{"formula": "Hf2ZrGe2", "sg": "P4/mbm", "case": "on the lattice of Hf2VGe2", "xc": "r2SCAN+SOC", "electronic density of states near the Fermi level (within about 0.2 eV) [states/eV per atom]": 0.671}
{"formula": "CFC-12 (CCl2F2)", "sg": "Fdd2", "xc": "r2SCAN+D3(BJ)", "E_form [eV per atom]": -1.12}
{"formula": "anticotunnite magnesium germanide", "xc": "r2SCAN", "electronic density of states near the Fermi level (within about 0.4 eV) [states/eV per atom]": 0.150}
{"formula": "LiZr4In", "sg": "Cmmm", "xc": "HSE12s+SOC", "computed bandgap [eV]": 0.00}
{"formula": "ordered Si0.5Sn0.5", "sg": "I-4", "xc": "PBE0", "computed bandgap [eV]": 1.61}
{"formula": "CaSe", "sg": "Pm-3m", "xc": "HSE06", "effective mass of electrons [m_e]": 0.42}
{"formula": "WTa2HfC3", "sg": "R3m", "xc": "PBEsol", "electronic density of states near the Fermi level (within about 0.2 eV) [states/eV per atom]": 0.340}
{"formula": "Nb6Ta", "sg": "I4/mmm", "xc": "PBEsol", "mean atomic volume [Å³ per atom]": 17.5}
{"formula": "Nb2Co8NiTi", "sg": "P3m1", "xc": "PBEsol", "mean atomic volume [Å³ per atom]": 11.6}
{"formula": "ordered Cs0.75Na0.25Te", "sg": "Immm", "case": "ε = +1.6% along [001], all other strain components zero", "xc": "PBEsol", "strain energy [meV per atom]": 0.852, "uniaxial stress (tension positive) [GPa]": 0.459}
{"formula": "Zr3Ba4O10", "sg": "I4/mmm", "xc": "PBEsol", "remark": "doubtful", "direction-averaged hole mass mh (harmonic mean) [m_e]": 1.440}
{"formula": "Mn4WTa5", "sg": "P4/mmm", "case": "pressurized to 3 GPa", "xc": "SevenNet-l3i5 (machine-learned potential)", "mean atomic volume [Å³ per atom]": 14.9}
{"formula": "Nb2Na3S11", "sg": "C2/c", "xc": "HSE06", "computed direct band gap [eV]": 2.211, "direction-averaged hole mass mh (harmonic mean) [m_e]": 1.900}
{"formula": "ordered CoNiGe0.5Si0.5", "sg": "P4mm", "case": "at the lattice parameters of Pt2Ni2GeSi", "xc": "HSE06", "magnetic moment per atom [μB per atom]": 0.54}
{"formula": "C2CuN2Se2", "sg": "C2/m", "xc": "PBEsol+DMFT", "largest persistent d-electron local moment in the paramagnet [μB]": 0.050, "largest instantaneous d-shell magnetic moment [μB]": 0.419, "quasiparticle mass enhancement factor m*/mb": 1.020}
{"formula": "In2Rh", "sg": "Fddd", "xc": "PET-MAD-S 1.6 (machine-learned potential)", "remark": "without LO-TO splitting", "highest phonon wavenumber at q = 0 (without LO–TO splitting) [cm-1]": 235}
{"formula": "ordered PbS0.25Te0.75", "sg": "R-3m", "case": "-3% (0001) biaxial strain", "xc": "GW (G0W0 from r2SCAN)", "computed direct band gap [eV]": 0.723}
{"formula": "CH3SiNO", "sg": "Pnma", "xc": "HSE06+D3(BJ)", "computed bandgap [eV]": 7.13}
{"formula": "B5PAs3Sb", "sg": "R3m", "case": "ε_biax = +1% in the (0001) plane, all other strains zero", "xc": "r2SCAN", "computed direct band gap [eV]": 1.567}
{"formula": "ZrSiC2", "sg": "P3m1", "case": "+1% (0001) biaxial strain", "xc": "PBEsol", "mean atomic volume [Å³ per atom]": 13.3}
{"formula": "InCdZn6Ca8", "sg": "Cmmm", "xc": "r2SCAN", "electronic density of states near the Fermi level (within about 0.4 eV) [states/eV per atom]": 0.604}
{"formula": "ZrMgTe2", "sg": "P63/mmc", "xc": "LDA", "remark": "doubtful: the gap is so narrow that the bands may be inverted", "effective mass of electrons [m_e]": 0.42}
{"formula": "K2Li4SbAs", "sg": "Pmm2", "case": "+2.25% biaxial strain in the (001) plane, other dimensions held", "xc": "r2SCAN", "50th-percentile optical transition energy [eV]": 3.889, "strain energy [meV per atom]": 3.402, "average of the two in-plane principal stresses (tension taken as positive) [GPa]": 1.156}
{"formula": "NiPd3Ti2Ge3", "sg": "Amm2", "xc": "r2SCAN", "mean atomic volume [Å³ per atom]": 15.1}
{"formula": "AlB2-type TiB2", "sg": "P6/mmm", "case": "+1.12% shear strain between [1-100] and [11-20]", "xc": "WC", "electronic density of states near the Fermi level (within about 0.2 eV) [states/eV per atom]": 0.135}
{"formula": "Nb2Pd3S8", "sg": "P-3m1", "xc": "rVV10", "effective mass of electrons [m_e]": 1.53}
{"formula": "SnLa2I2", "sg": "R-3m", "xc": "CAM-B3LYP", "computed direct band gap [eV]": 3.754}
{"formula": "Bi3Au2", "sg": "P63/mmc", "xc": "PET-OMat-S (machine-learned potential)", "frequency of the lowest Γ-point optical mode (negative values denote imaginary frequencies) [cm-1]": 24.05}
{"formula": "Mg6STe5", "sg": "P3m1", "xc": "HSE06", "computed direct band gap [eV]": 2.792, "50th-percentile optical transition energy [eV]": 6.054}
{"formula": "ordered Mg0.5Zn0.25Cd0.25Se0.25Te0.75", "sg": "Pm", "xc": "PBEsol", "mean atomic volume [Å³ per atom]": 30.3}
{"formula": "RuKO3", "sg": "P21/m", "xc": "r2SCAN+SOC", "electronic density of states near the Fermi level (within about 0.2 eV) [states/eV per atom]": 0.314, "maximum atom-resolved spin moment [μB]": 0.630, "max. abs. orbital moment on a single atom [μB]": 0.023}
{"formula": "IrCo4Ti", "sg": "F-43m", "xc": "PBEsol+DMFT", "largest persistent d-electron local moment in the paramagnet [μB]": 0.650, "largest instantaneous d-shell magnetic moment [μB]": 1.604, "quasiparticle mass enhancement factor m*/mb": 1.869}